First-principles data

Crystal & Case & Theory & Remark & Result \\
\hline
interstitial C at the Σ9 (221)[1-10] symmetric tilt grain boundary in fluorite CoSi2 & one impurity atom per 1.27 nm² & DFT (r2SCAN) & not checked against measurements; it's nearly two separate defects in one place & segregation energy from its most stable form, which pushes one Co off its site into an interstice, in bulk CoSi2 (negative if bound) (most stable site) -0.46 eV \\
Si-terminated CoSi$_{2}$(111)/Ti(0001) coincidence interface containing interstitial C & 0.86 nm² of interface per solute atom, supercell with 7:12 surface cells, rotation angle 10.9°, in-plane strains in Ti of -2.2% and -2.2% & DFT (r2SCAN) & not checked against measurements; an idealized interface, with no sites tried inside the Ti; the partner has distorted; it's nearly two separate defects in one place; it has slipped into the other material's first layer; the host has moments that may be an artifact; the interface was relaxed in a higher electronic state & segregation energy from its most stable form, which pushes one Co off its site into an interstice, in bulk CoSi2 (negative if bound) (most stable site) -4.46 eV \\
interstitial F at the coincidence interface of Si-terminated CoSi2(111) with two sheets of graphene & 1.10 nm² per solute atom, 3:7 coincidence of surface unit cells, 10.9° in-plane rotation, strain in graphene of 0.1% and 0.1% & r²SCAN+rVV10 & not checked against measurements; an idealized interface, with no sites tried inside the graphene & segregation energy from its most stable form, which pushes one Co off its site into an interstice, in bulk CoSi2 (negative if bound) (most stable site) -2.67 eV \\
interstitial B at the coincidence interface of Si-terminated CoSi2(111) with bcc Ta(110) & 5:8 surface-cell matching with a 24.7° twist, tantalum strained in plane by 0.5% and -1.5%, one interstitial solute per 1.22 nm² at its most stable site & DFT (r2SCAN) & not checked against measurements; an idealized interface, with no sites tried inside the Ta; it's nearly two separate defects in one place & segregation energy from its most stable form, which pushes one Co off its site into an interstice, in bulk CoSi2 (negative if bound) -0.85 eV \\